Calculated properties

We ran a learned potential on amorphous SiTeSe (atomic ratio Si:Te:Se = 16:57.1:26.9) and found that its density is 4.631 g/cm³, its atomic number density is 28.285 atoms/nm³ and its mean coordination number (MCN) is 2.455.
We ran r2SCAN+rVV10 on amorphous Zr<sub>12</sub>Hf<sub>11</sub>Si<sub>10.3</sub>O<sub>66.7</sub> (remark: a learned potential made the glass) and found that its density is 5.670 g/cm³, its Young's modulus is 102.639 GPa, its mean cation coordination number is 5.485, its bond length (mean) is 1.996 Å and its E<sub>form</sub> is -3.431 eV/atom.
We ran r2SCAN+rVV10 on amorphous Sb16Ge8Te76 (remark: a learned potential made the glass) and found that its density is 5.763 g/cm³, its Young's modulus is 21.297 GPa, its average CN is 2.568, its bond length (mean) is 2.837 Å and its E<sub>form</sub> is 0.053 eV/atom.
When FeHfCr glass (atomic ratio Fe:Hf:Cr = 76:16:8) is calculated with r²SCAN (remark: a learned potential made the glass), the density is 9.221 g/cm³, the average CN is 12.695, the bond length (mean) is 2.688 Å and the E<sub>form</sub> is 0.100 eV/atom.
When amorphous Si<sub>33.9</sub>Ta<sub>2.9</sub>O<sub>39.2</sub>N<sub>24</sub> is calculated with a learned potential, the density is 3.118 g/cm³, the atomic number density is 76.665 atoms/nm³ and the mean cation coordination number is 4.070.
When amorphous Zr<sub>16</sub>Hf<sub>12.8</sub>Mg<sub>6.8</sub>O<sub>64.4</sub> is calculated with r2SCAN+rVV10 (remark: a learned potential made the glass), the density is 6.730 g/cm³, the Young's modulus is 145.429 GPa, the mean cation coordination number is 6.168, the bond length (mean) is 2.107 Å and the E<sub>form</sub> is -3.580 eV/atom.
We ran r²SCAN on amorphous Zr62Ni21Ta17 (remark: a learned potential made the glass) and found that its density is 8.438 g/cm³, its average CN is 12.398, its bond length (mean) is 3.037 Å and its E<sub>form</sub> is -0.042 eV/atom.
We ran r2SCAN+rVV10 on amorphous Si38As29Se33 (remark: a learned potential made the glass) and found that its density is 3.579 g/cm³, its Young's modulus is 28.831 GPa, its average CN is 3.037, its bond length (mean) is 2.362 Å and its E<sub>form</sub> is -0.137 eV/atom.
We ran r²SCAN on Fe<sub>3</sub>CoB glass (remark: a learned potential made the glass) and found that its density is 7.54 g/cm³.
We ran r2SCAN+rVV10 on amorphous Ta<sub>18.5</sub>Si<sub>10.3</sub>Hf<sub>1.5</sub>O<sub>69.7</sub> (remark: a learned potential made the glass) and found that its density is 5.868 g/cm³, its Young's modulus is 80.131 GPa, its mean cation coordination number is 4.994, its bond length (mean) is 1.863 Å and its E<sub>form</sub> is -3.012 eV/atom.
We ran a learned potential on amorphous Al<sub>21.4</sub>Si<sub>17.5</sub>O<sub>49.5</sub>N<sub>11.6</sub> and found that its density is 2.747 g/cm³, its atomic number density is 81.782 atoms/nm³ and its mean cation coordination number is 4.197.
We ran r2SCAN+rVV10 on amorphous Si<sub>26.7</sub>Ca<sub>9.9</sub>O<sub>63.4</sub> (remark: a learned potential made the glass) and found that its density is 2.593 g/cm³, its Young's modulus is 70.537 GPa, its mean cation coordination number is 4.527, its bond length (mean) is 1.895 Å and its E<sub>form</sub> is -3.074 eV/atom.
When amorphous Zr<sub>17.7</sub>Ta<sub>13.4</sub>O<sub>68.9</sub> is calculated with r2SCAN+rVV10 (remark: a learned potential made the glass), the density is 6.68 g/cm³.
We ran r2SCAN+rVV10 on amorphous Zr<sub>17.4</sub>Mg<sub>11.1</sub>Ti<sub>8.5</sub>O<sub>63</sub> (remark: a learned potential made the glass) and found that its density is 4.528 g/cm³, its Young's modulus is 127.844 GPa, its mean cation coordination number is 5.791, its bond length (mean) is 2.067 Å and its E<sub>form</sub> is -3.409 eV/atom.
We ran r2SCAN+rVV10 on amorphous Hf<sub>13.6</sub>La<sub>11.4</sub>Al<sub>9.2</sub>Si<sub>2.6</sub>O<sub>63.2</sub> (remark: a learned potential made the glass) and found that its density is 6.53 g/cm³.
We ran a learned potential on amorphous GeSbSe (atomic ratio Ge:Sb:Se = 34:11:55) and found that its density is 4.708 g/cm³, its atomic number density is 34.778 atoms/nm³ and its mean coordination number (MCN) is 2.864.
When NiTaZrP glass (atomic ratio Ni:Ta:Zr:P = 51:24:14:11) is calculated with r²SCAN (remark: a learned potential made the glass), the density is 10.5 g/cm³.
When amorphous Si<sub>23.1</sub>Sr<sub>15.4</sub>O<sub>61.5</sub> is calculated with a learned potential, the density is 3.284 g/cm³, the atomic number density is 66.353 atoms/nm³ and the mean cation coordination number is 5.149.
When amorphous Si<sub>17.8</sub>B<sub>13.9</sub>Ge<sub>3.9</sub>O<sub>64.3</sub> is calculated with r2SCAN+rVV10 (remark: a learned potential made the glass), the density is 2.320 g/cm³, the Young's modulus is 46.652 GPa, the mean cation coordination number is 3.611, the bond length (mean) is 1.554 Å and the E<sub>form</sub> is -2.659 eV/atom.
We ran r2SCAN+rVV10 on amorphous Ge30Si28Se42 (remark: a learned potential made the glass) and found that its density is 4.06 g/cm³.
When amorphous Hf<sub>19.2</sub>Si<sub>19.2</sub>O<sub>30.8</sub>N<sub>30.8</sub> is calculated with r2SCAN+rVV10 (remark: a learned potential made the glass), the density is 6.68 g/cm³.
When amorphous GeAsSe (atomic ratio Ge:As:Se = 21:9:70) is calculated with r2SCAN+rVV10 (remark: a learned potential made the glass), the density is 4.146 g/cm³, the Young's modulus is 13.201 GPa, the average CN is 2.510, the bond length (mean) is 2.386 Å and the E<sub>form</sub> is -0.134 eV/atom.
When amorphous GeAsTeS (atomic ratio Ge:As:Te:S = 36:28:26:10) is calculated with r2SCAN+rVV10 (remark: a learned potential made the glass), the density is 4.99 g/cm³.
When amorphous Ti<sub>15.1</sub>Si<sub>10</sub>Nb<sub>7.1</sub>O<sub>67.8</sub> is calculated with r2SCAN+rVV10 (remark: a learned potential made the glass), the density is 3.42 g/cm³.
When CoFeB glass (atomic ratio Co:Fe:B = 66:20:14) is calculated with r²SCAN (remark: a learned potential made the glass), the density is 8.24 g/cm³.
When amorphous Nb<sub>17</sub>Si<sub>11.7</sub>Bi<sub>2.2</sub>O<sub>69.1</sub> is calculated with r2SCAN+rVV10 (remark: a learned potential made the glass), the density is 3.785 g/cm³, the Young's modulus is 58.542 GPa, the mean cation coordination number is 4.829, the bond length (mean) is 1.862 Å and the E<sub>form</sub> is -2.797 eV/atom.
We ran r2SCAN+rVV10 on amorphous GeTeSe (atomic ratio Ge:Te:Se = 37:6:57) (remark: a learned potential made the glass) and found that its density is 4.421 g/cm³, its Young's modulus is 19.664 GPa, its average CN is 2.713, its bond length (mean) is 2.417 Å and its E<sub>form</sub> is -0.167 eV/atom.
When amorphous GeSeS (atomic ratio Ge:Se:S = 42:23:35) is calculated with r2SCAN+rVV10 (remark: a learned potential made the glass), the density is 3.83 g/cm³.
When amorphous In<sub>31.4</sub>Al<sub>4.3</sub>Sn<sub>3.5</sub>O<sub>60.7</sub> is calculated with r2SCAN+rVV10 (remark: a learned potential made the glass), the density is 6.52 g/cm³.
When amorphous SbTeSe (atomic ratio Sb:Te:Se = 48:35:17) is calculated with r2SCAN+rVV10 (remark: a learned potential made the glass), the density is 5.74 g/cm³.
We ran r2SCAN+rVV10 on amorphous Si<sub>24.3</sub>Y<sub>8.1</sub>B<sub>2.8</sub>O<sub>64.9</sub> (remark: a learned potential made the glass) and found that its density is 2.986 g/cm³, its Young's modulus is 68.283 GPa, its mean cation coordination number is 4.375, its bond length (mean) is 1.825 Å and its E<sub>form</sub> is -3.127 eV/atom.
When amorphous Al<sub>24.8</sub>Y<sub>12.4</sub>La<sub>2.8</sub>O<sub>60</sub> is calculated with r2SCAN+rVV10 (remark: a learned potential made the glass), the density is 4.13 g/cm³.